Pb$_{2}$ScBiO$_{6}$ in R-3, #148, +0.75% [0001] uniaxial strain / HSE06 / average transverse strain -0.142 %
In$_{3}$AlGa$_{2}$N$_{3}$Sb$_{3}$ in P31m, #157 / PET-MAD-S 1.6 (machine-learned potential) / modulus of rigidity (Hill average) 31.06 GPa / polycrystalline Young's modulus (Hill) 81.22 GPa / single-crystal elastic constant C11 106.3 GPa / single-crystal elastic constant C12 49.05 GPa / single-crystal elastic constant C13 46.28 GPa / single-crystal elastic constant C33 141.0 GPa
CrFe$_{3}$ in Pm-3n, #223 / PET-OMat-S (machine-learned potential) / modulus of rigidity (Hill average) 96.11 GPa / polycrystalline Young's modulus (Hill) 251.1 GPa / single-crystal elastic constant C11 424.5 GPa / single-crystal elastic constant C12 111.5 GPa / single-crystal elastic constant C44 68.59 GPa / VRH Poisson's ratio 0.306
Pd$_{2}$TeSeO$_{6}$ in Cm, #8 / QSGW / computed smallest valence-to-conduction band gap at the same k-point 3.386 eV
LaSeCl in Pmmn, #59 / PET-OMat-S+D3(BJ) (machine-learned potential) / E$_{f}$ -2.30 eV atom⁻¹
Sr$_{2}$OsBiO$_{6}$ in R-3, #148, in the Ba$_{2}$OsBiO$_{6}$ lattice / PBEsol+SOC / net magnetization 0.26 μ_B/atom
Cs$_{2}$TiBr$_{4}$I$_{2}$ in C2/m, #12, in the Rb$_{2}$TiBr$_{4}$I$_{2}$ lattice / M08-HX / computed smallest valence-to-conduction band gap at the same k-point 5.106 eV
ordered Si$_{0.5}$Ge$_{0.5}$O$_{2}$ in I-4, #82 / optB86b-vdW / volume per atom 14.9 Å³ per atom
BaZnAlGa$_{2}$ in Imm2, #44 / PET-OMAD-S (machine-learned potential) / E$_{f}$ -0.37 eV atom⁻¹
Ti$_{3}$RuZn$_{2}$ in P4/mmm, #123 / r²SCAN / lattice constant a 3.102 angstrom / c-axis length 9.331 angstrom / mass per unit volume 6.941 g cm⁻³ / nearest-neighbor distance averaged over all atoms 2.681 angstrom / shortest Ru–X distance (X in the first shell) 2.657 angstrom / longest center-to-vertex distance in the Ru coordination polyhedron 2.657 angstrom
ordered In$_{2.5}$Ga$_{0.5}$S$_{4}$ in I-4, #82 / WC / DOS near E$_{F}$ (about ±0.4 eV) 0.254 states/eV per atom
Pb2I3Br in P-3m1 / HSE06 / E$_{f}$ -0.61 eV atom⁻¹
TiNb$_{3}$S$_{4}$Se$_{4}$ in P3m1, #156, P = 6 GPa / r²SCAN+D3(BJ)-ATM / DOS near E$_{F}$ (about ±0.4 eV) 0.368 states/eV per atom / near-E$_{F}$ spin polarization -30.43 % / largest atomic spin magnetic moment 0.503 μB
In$_{2}$Cu$_{3}$ in R-3m, #166 / r²SCAN / E$_{f}$ 0.26 eV atom⁻¹
RnF3 in P21/c / r²SCAN+D3(BJ) / conduction-band effective mass 1.42 mₑ
AgCuHgGeS$_{4}$ in I-4, #82, under uniaxial strain of -3% in the [100] direction, other dimensions fixed / HSE06 / computed electronic band gap 1.22 eV
Fe3GaSn2 in P6/mmm / AM05+SOC (remark: not the ground state) / net magnetization 0.86 μ_B/atom
K2MgCl2I2 in I4/mmm, at 0.5 GPa / PBEsol / computed electronic band gap 3.69 eV
ordered Cd$_{0.6}$Zn$_{0.4}$S$_{0.6}$Te$_{0.4}$ in I-4m2, #119 / PET-OMAD-S (machine-learned potential) / E$_{f}$ -0.53 eV atom⁻¹
tetragonal Cs2KYBr6 in P4/mmm, P4/mmm order with 67% unlike pairs / SevenNet-0+D3(BJ) (machine-learned potential) / total energy with respect to the Fm-3m-ordered phase 45.77 meV per atom
RhCu$_{7}$ in P-6m2, #187, P = 2.5 GPa / r²SCAN / change in cell volume -1.662 %
PtSCl2 in P-1, +2.4% biaxial strain in the (100) plane / rev-vdW-DF2 / volume per atom 23.0 Å³ per atom
La6Bi3PSe2 in C2/m / HSE06 / DOS near E$_{F}$ (about ±0.4 eV) 0.305 states/eV per atom
Hf2Zr2N3 in R3m, +1.6% uniaxial strain along [0001] / r²SCAN / lattice constant a 3.195 angstrom / c-axis length 32.34 angstrom / mass per unit volume 10.13 g cm⁻³ / nearest-neighbor distance averaged over all atoms 2.264 angstrom / shortest N–X distance (X in the first shell) 2.225 angstrom / longest center-to-vertex distance in the N coordination polyhedron 2.310 angstrom